1. silicon, tellurium–hydrogen complex (Te_Si–H_i), charge +1, C3v symmetry, atom: the defect's H, with 1 Si as neighbours: r²SCAN highest single-atom vibrational wavenumber with all other atoms frozen 1919 cm-1, middle principal Einstein frequency of the atom with the rest of the lattice held fixed 798 cm-1, ν̃_E (softest axis, all other atoms fixed) 788 cm-1
2. 4H-silicon carbide, nitrogen–nitrogen complex (N_C–N_C), 4H polytype, charge 0, Cs symmetry, atom: the defect's N with the shorter distance to its nearest Si, with 3 Si as neighbours: r²SCAN highest single-atom vibrational wavenumber with all other atoms frozen 723 cm-1, middle principal Einstein frequency of the atom with the rest of the lattice held fixed 701 cm-1, ν̃_E (softest axis, all other atoms fixed) 436 cm-1
3. low quartz (silicon dioxide), boron–nitrogen complex (B_Si–N_O), charge +1, C1 symmetry, atom: the defect's N, with 1 O, 1 B and 1 Si as neighbours: r²SCAN highest single-atom vibrational wavenumber with all other atoms frozen 920 cm-1, middle principal Einstein frequency of the atom with the rest of the lattice held fixed 808 cm-1, ν̃_E (softest axis, all other atoms fixed) 432 cm-1
4. beta-silicon nitride (P63/m, No. 176), silicon self-interstitial, charge +2, C1 symmetry, atom: the defect's Si, with 4 N as neighbours: PBEsol at r2SCAN's lattice highest single-atom vibrational wavenumber with all other atoms frozen 271 cm-1
5. sapphire (aluminum oxide), hafnium–hydrogen complex (Hf_Al–H_i), charge -1, C1 but nearly C3 symmetry, atom: the defect's H, with 1 Al, 1 Hf and 2 O as neighbours: r²SCAN highest single-atom vibrational wavenumber with all other atoms frozen 2354 cm-1, middle principal Einstein frequency of the atom with the rest of the lattice held fixed 1173 cm-1, ν̃_E (softest axis, all other atoms fixed) 1149 cm-1